Simulation summary

[optB86b-vdW on r2SCAN geometries] MoP (P-6m2), Zr on Mo's site (remark: not checked against measurements): dissolution energy of Zr with elemental bulk Zr and Mo as reference states = -0.77 eV
[DFT-r2SCAN] θ-alumina, N at the O position (NO), on O bonded to 3 Al at 1.79 Å on average, magnetization 1 μB per cell at charge 0 and 0 μB per cell at charge -1, not the lowest-energy form at charge -1 (remark: such barriers missed their lab check, and real ones can be far lower): classical electron capture barrier at charge 0 from the configuration coordinate diagram = 0.61 eV, Marcus barrier for conduction-band electron capture by the 0 charge state = 0.65 eV, nonradiative hole capture barrier in the Marcus approximation, charge state -1 before capture = 0.30 eV
[PW6B95-D3(BJ)//ωB97X-D3(BJ)] gas-phase oxygen transfer Rh(MeCp) + N2O → RhO(MeCp) + N2 (remark: the same calculation in ωB97M-V missed its lab check on transition metals' reaction enthalpies): enthalpy change of the reaction at 298 K = -251.2 kJ/mol
[PBEsol ΔSCF on r2SCAN+rVV10 geometries] bare (10-10) facet of hexagonal wurtzite ZnO, F atom (bonded to 2 Zn of the surface) of reacted ClF3 (split into ClF2 (on O and Zn) and F (on Zn)), areal coverage of 0.75 per square nanometer (remark: its lab check passed, but had no case like this; other products may be lower): F 1s BE (vs. E_vac of the adsorbate-free surface, one-point calibration to experiment) = 688.87 eV
[DFT-r2SCAN] InGaZnO4 in the amorphous phase, In atom (with a share of the trapped electrons; neighbours O at 2.09, 2.15, 2.19 and 2.45 Å; nearest metal Zn at 2.65 Å; 1.82 Å from the defect) at an O vacancy holding one H (charge -1; as H on metal; the missing O was bonded to 2 In, 1 Ga and 1 Zn; nearest metals In at 1.8 Å, Zn at 1.9 Å, Ga at 2.3 Å, In at 2.6 Å and Zn at 3.0 Å) (remark: such values missed their lab check, which had only other elements; a learned potential made the glass; it may ionize in a larger cell; metals trap two of the electrons, and in HSE06 such forms are almost never as stable as charge +1): ¹¹⁵In NQCC (C_Q) = -300 MHz, electric-field-gradient (EFG) asymmetry η = 0.28
[HSE06 (partly with r2SCAN force constants) + T-matrix and Boltzmann transport] boron nitride (F-43m), Co at the B position (CoB), charge q = 0, 2S = 2, n_def = 1×10²⁰ cm⁻³ (remark: the same calculation in r2SCAN missed its lab check; leaves out scattering by the defect's spin or reorientation; rough, as its electronic state depends on the k-points; the force constants are rough): lattice thermal conductivity reduction at 300 K = 70 %, excess thermal resistivity at 300 K = 2.5 m K/kW
[DFT-PBEsol] La,Cl-codoped t-ZrO2 (P42/nmc) with 6.25% La on the cation sublattice and 3.12% Cl on the anion sublattice, fully relaxed Zr30La2O62Cl2 supercell, one special quasi-random structure (remark: the same calculation in r2SCAN+rVV10 missed its lab check; the tetragonal cell is distorted, and is tetragonal only on average): mean static dielectric constant at fixed strain = 34.1, ε_min^S (static, smallest principal value) = 25.3, intermediate principal static dielectric constant at constant strain = 33.0, greatest principal value of the static relative permittivity tensor at zero strain change = 44.0
[DD-r2SCAN] cubic boron arsenide (F-43m), complex formed by a B vacancy and antisite As on the B sublattice (VB–AsB), lowest formation energy configuration for each q (remark: the spin is unsure; not checked against measurements): V_rel (q = +1, EF = VBM) = 14.5 Å^3, trace of the relaxation volume tensor for q = +1, EF at the CBM = 13.5 Å^3, minimum dE_f/dε over defect orientations for biaxial tensile strain in the (001) plane, q = +1, EF at the VBM = -241 meV/%, (dE_f/dε_∥)_max over orientations, (001) biaxial strain, tension positive, q = +1, EF = E_VBM = -124 meV/%, strain derivative of the defect formation energy for uniaxial stress along [110] (tensile strain positive), charge state +1, EF at the VBM, minimum over defect orientations = -130 meV/%, max ∂E_form/∂ε for [110] uniaxial stress, tension positive, maximum taken over orientations, charge state q = +1, εF = VBM = -58 meV/%